Simulation summary

HISS predicts that a near-interface Ge dangling bond (three O neighbours) with an extra F, GeO2 on Ge(110) (2.0 Å into the a-GeO2 from interface 2) (remark: one site in one model; shallow levels aren't counted; a lower structure may be missing) has a q for all EF within the Ge band gap of 0.00 e.